Simulation summary

Within ωB97X-D3(BJ), the reactant complex of the gas-phase ligand exchange Ni(acac)2 + AlI3 → Ni(acac)I + Al(acac)I2 (triplet; acac: acetylacetonate) is found to have a r(Al–O) for the bond made in the reaction of 3.46 Å and a bond order (Mayer) of the Al–O bond formed on going from reactants to products of 0.00.